Ba3Os5O15 (P4/mbm) by PBEsol → formation energy -1.63 eV atom⁻¹
SrSiH6 (C2/c) by r2SCAN → formation energy -0.28 eV atom⁻¹
lanthanum vanadate (LaVO$_4$) (Cmcm) by r2SCAN → formation energy -3.25 eV atom⁻¹
Cr2SnGe (I4/mmm) by r2SCAN → formation energy 0.16 eV atom⁻¹
LiFeSeS (I2$_1$2$_1$2$_1$) by r2SCAN+rVV10 → formation energy -0.85 eV atom⁻¹
mercury indium sulfide thiospinel by r2SCAN+rVV10 → formation energy -0.66 eV atom⁻¹
SrSnNbN$_3$ (Pna2$_1$) by r2SCAN → formation energy -0.78 eV atom⁻¹
V$_2$MoO$_7$ (P2$_1$) by HSE06+D3 → formation energy -2.21 eV atom⁻¹
CoGaAl2 (P63/mmc) by r2SCAN → formation energy -0.29 eV atom⁻¹
CuCdO2 (Pmma) by r2SCAN+U → formation energy -1.01 eV atom⁻¹
ditantalum silicide (Ta$_2$Si) (I4/mcm) by r2SCAN → formation energy -0.61 eV atom⁻¹ [experimental value: formation enthalpy = -30.7 kcal/mol (tetragonal)]
Ni6CoMn8O23F (P1) by HSE06 → formation energy -1.62 eV atom⁻¹